Computed values

Calculations on cubic Pd2CaLiH6 (Fm-3m) with DFT-PBEsol yield an average volume per atom of 9 A^3/atom.
With r2SCAN+rVV10, we obtain for monoclinic MgAsSe2I (C2/m) an average volume per atom of 26 A^3/atom.